Calculated properties

crystal; system; method; remark; mean energy of the Sc d level in the conduction band relative to the VBM [eV]; lower edge of the Sc d level in the conduction band relative to the VBM [eV]; upper edge of the Sc d level in the conduction band relative to the VBM [eV]; fractional occupation of the Sc d level in the conduction band [%]; Sc character of the Sc d level in the conduction band [%]
F-43m InP containing 6.1×10²⁰ cm⁻³ of Sc_In defects (3.12% of In sites); periodic array of neutral dopants, at the undoped r2SCAN+rVV10 lattice, no spin-orbit coupling; LAK on r²SCAN geometries; not checked against measurements; 2.48; 2.29; 2.74; 0.0; 54
Sc-doped GaN (P63mc, 1.39% of Ga sites substituted, 6.1×10²⁰ cm⁻³); periodic array of neutral dopants, at the undoped r2SCAN lattice, no spin-orbit coupling; TASK on r²SCAN geometries; not checked against measurements; 5.41; 5.18; 6.01; 0.0; 51